Relaxed structures from a DFT study of W substituting for Ti at the coherent interface of C54 TiSi2(001) with O-terminated α-quartz SiO2(0001)

They can include metastable forms and reference structures, such as a clean host or a free molecule. Learned potentials proposed many of the starting structures, and made any amorphous part.

A slab (O36Si53Ti18W, net moment 0.6 μB), relaxed in r2SCAN with the first 18 atoms held:
108
Lattice="7.1153 4.1324 0 -7.1577 4.1324 0 0 0 37.04" pbc="T T F"
Si -4.676 4.954 15.169
Si 0.068 4.98 15.175
Si 4.831 4.99 15.181
O -5.15 3.595 15.866
O -0.385 3.609 15.864
O 4.371 3.619 15.863
O 2.377 1.972 16.343
O -2.396 1.996 16.363
O -0.05 6.122 16.351
Ti -0.74 3.095 17.642
Ti 4.021 3.1 17.641
Ti 1.616 7.224 17.646
Si -3.191 1.908 17.869
Si 1.578 1.91 17.852
Si -0.834 6.043 17.862
Si -0.539 0.388 18.054
Si -2.941 4.523 18.057
Si 1.821 4.516 18.051
O -0.46 1.626 6.485
O -2.864 5.768 6.491
O 1.909 5.769 6.486
O -0.681 2.888 7.468
O 4.079 2.897 7.476
O 1.686 7.028 7.471
Si -0.055 1.504 8.045
Si -2.457 5.641 8.05
Si 2.308 5.642 8.047
O 1.453 1.464 8.556
O -0.947 5.593 8.556
O 3.814 5.598 8.563
O -0.905 0.633 9.106
O -3.308 4.774 9.112
O 1.453 4.772 9.104
Si -4.786 4.984 9.725
Si -0.023 4.98 9.72
Si 4.736 4.978 9.726
O -5.322 3.572 10.292
O -0.554 3.564 10.284
O 4.198 3.567 10.293
O -2.348 1.848 10.998
O 2.394 1.857 10.995
O 0.001 5.982 10.992
Si -1.418 3.038 11.55
Si 3.328 3.042 11.557
Si 0.926 7.173 11.554
O 0.027 0.053 12.186
O -2.356 4.189 12.172
O 2.397 4.194 12.188
O -0.422 2.546 12.726
O 4.318 2.539 12.733
O 1.922 6.679 12.729
Si 0.103 1.162 13.361
Si -2.299 5.29 13.355
Si 2.457 5.301 13.364
O 1.61 1.321 13.903
O -0.797 5.472 13.904
O 3.959 5.484 13.915
O -0.771 0.734 14.65
O -3.164 4.827 14.638
O 1.584 4.858 14.649
Ti -4.345 5.243 20.004
Ti 0.413 5.24 20.006
Ti 5.173 5.244 20.01
Si -4.335 2.506 20.06
Si 0.426 2.5 20.052
Si -1.963 3.817 20.085
Si 2.794 3.818 20.088
Si -1.976 6.639 20.061
Si 0.393 7.951 20.087
Ti 0.442 1.109 22.207
Si -1.914 2.492 22.197
Si 2.85 2.488 22.197
Si -4.381 3.847 22.175
Si 0.391 3.84 22.172
Si 5.141 3.848 22.179
Ti -1.971 5.235 22.206
Ti 2.789 5.24 22.204
Si 0.446 6.625 22.198
Si -0.825 1.73 24.323
Ti -3.15 3.18 24.322
Ti 1.612 3.167 24.324
Si -5.497 4.555 24.34
Si -0.707 4.601 24.304
Si 4.023 4.568 24.321
Si -3.192 5.903 24.34
Si 1.562 5.926 24.339
Ti -0.789 7.302 24.321
W -0.799 3.186 26.41
Si 1.614 4.545 26.447
Si 6.434 4.524 26.447
Si -0.811 5.901 26.443
Si 3.951 5.944 26.438
Si 1.634 1.776 26.474
Ti 3.999 3.168 26.477
Si -3.145 4.557 26.509
Ti 1.6 7.302 26.549
Si 0.387 2.483 28.447
Ti -1.912 1.161 28.486
Si 2.788 3.961 28.564
Si -1.915 4.051 28.596
Ti 0.457 5.234 28.588
Si -1.801 6.587 28.583
Ti -4.364 5.296 28.683
Si 2.844 6.477 28.677
Si 0.322 7.991 28.776
Si -2.76 2.843 30.401
Si 1.547 3.195 30.368
Ti -0.323 1.48 30.533

A slab (O36Si53Ti18W, net moment 1.2 μB), relaxed in r2SCAN with the first 18 atoms held:
108
Lattice="7.1153 4.1324 0 -7.1577 4.1324 0 0 0 37.04" pbc="T T F"
Si -4.676 4.954 15.169
Si 0.068 4.98 15.175
Si 4.831 4.99 15.181
O -5.15 3.595 15.866
O -0.385 3.609 15.864
O 4.371 3.619 15.863
O 2.377 1.972 16.343
O -2.396 1.996 16.363
O -0.05 6.122 16.351
Ti -0.74 3.095 17.642
Ti 4.021 3.1 17.641
Ti 1.616 7.224 17.646
Si -3.191 1.908 17.869
Si 1.578 1.91 17.852
Si -0.834 6.043 17.862
Si -0.539 0.388 18.054
Si -2.941 4.523 18.057
Si 1.821 4.516 18.051
O -0.459 1.626 6.485
O -2.864 5.767 6.49
O 1.908 5.77 6.486
O -0.68 2.888 7.468
O 4.079 2.896 7.475
O 1.687 7.029 7.472
Si -0.055 1.504 8.045
Si -2.457 5.641 8.049
Si 2.308 5.642 8.046
O 1.453 1.465 8.556
O -0.947 5.594 8.555
O 3.814 5.596 8.562
O -0.905 0.633 9.106
O -3.308 4.774 9.112
O 1.453 4.772 9.104
Si -4.786 4.985 9.725
Si -0.024 4.981 9.719
Si 4.736 4.978 9.725
O -5.322 3.572 10.292
O -0.554 3.565 10.284
O 4.199 3.567 10.293
O -2.348 1.848 10.997
O 2.395 1.857 10.995
O 0.001 5.983 10.992
Si -1.418 3.038 11.55
Si 3.329 3.042 11.557
Si 0.927 7.174 11.554
O 0.027 0.053 12.185
O -2.357 4.189 12.173
O 2.397 4.194 12.187
O -0.422 2.546 12.726
O 4.318 2.539 12.733
O 1.922 6.679 12.729
Si 0.103 1.162 13.361
Si -2.299 5.289 13.355
Si 2.457 5.301 13.364
O 1.61 1.321 13.904
O -0.797 5.472 13.904
O 3.959 5.484 13.915
O -0.771 0.734 14.65
O -3.164 4.827 14.638
O 1.583 4.858 14.648
Ti -4.344 5.246 20.008
Ti 0.413 5.242 20.002
Ti 5.173 5.244 20.007
Si -4.336 2.507 20.062
Si 0.426 2.505 20.054
Si -1.962 3.818 20.088
Si 2.794 3.82 20.089
Si -1.978 6.642 20.059
Si 0.395 7.95 20.085
Ti 0.442 1.106 22.202
Si -1.914 2.484 22.199
Si 2.85 2.49 22.205
Si -4.373 3.85 22.183
Si 0.395 3.85 22.171
Si 5.14 3.857 22.177
Ti -1.969 5.242 22.206
Ti 2.792 5.244 22.21
Si 0.447 6.616 22.195
Si -0.795 1.753 24.324
Ti -3.144 3.184 24.322
Ti 1.606 3.158 24.32
Si -5.493 4.557 24.344
Si -0.73 4.568 24.3
Si 4.028 4.575 24.339
Si 1.565 5.929 24.344
Ti -0.792 7.304 24.304
Si -3.208 5.902 24.351
Ti -0.793 3.197 26.413
Si 1.709 4.545 26.429
Si -0.864 5.913 26.419
Si -0.684 0.403 26.45
Si 1.637 1.778 26.499
Ti 4.006 3.171 26.479
Si -3.121 4.553 26.545
Si 3.926 5.943 26.469
Ti 1.603 7.305 26.537
Si 0.344 2.469 28.444
W 0.451 5.204 28.42
Ti -1.921 1.127 28.538
Si 2.796 3.922 28.608
Si -1.791 6.597 28.613
Si -1.868 4.06 28.666
Ti -4.376 5.226 28.727
Si 2.728 6.45 28.732
Si 0.389 7.849 28.851
Si 1.276 3.437 30.343
Si -2.819 2.846 30.413
Ti -0.29 1.389 30.56
